According to r²SCAN, Sc2SiGeO7 (Imma, no. 74) (remark: doubtful: two programs disagree under PBEsol) has a median energy of the optical transitions of 9.114 eV.
According to r2SCAN+rVV10, a bromine-for-sulfur substitution (site 4 of 4) in Ta2WVS8 (P-6m2, no. 187) (substitution level 1/24) has a density of states within about 0.4 eV of the Fermi level of 0.420 states/eV per atom, a spin polarisation near the Fermi level of -10.72 % and a largest spin moment on one atom of 1.017 μB.
At the r2SCAN+rVV10 level, a neutral aluminum vacancy in Co2AlGe (P4/mmm, no. 123) (periodic cell with 32 atoms) shows a density of states within about 0.4 eV of the Fermi level of 0.448 states/eV per atom.
At the PBEsol level, As substituting for S in CdZn3S2Te2 (P-4m2) (1 in 8) shows a computed widest gap near the Fermi level of 0.826 eV and a computed gap between filled and empty levels of 0.000 eV.
At the LDA level, the (110) surface of VPt3Zn2 (P4/mmm) (7.8 Å film) shows a density of states within about 0.2 eV of the Fermi level of 0.766 states/eV per atom.
According to r2SCAN+SOC, Ba5Al5Si (P-6m2, no. 187) has a density of states within about 0.4 eV of the Fermi level of 0.439 states/eV per atom.
At the r2SCAN+rVV10 level, the (10-10) YNi4GaAl2 surface (R-3m, no. 166) (5.8 Å slab) shows a work function of 4.09 eV.
According to HSE06, a platinum-for-palladium substitution in PdAuAgIn (I-4m2, no. 119) (substitution level 1/8) has a substitution energy of 0.31 eV.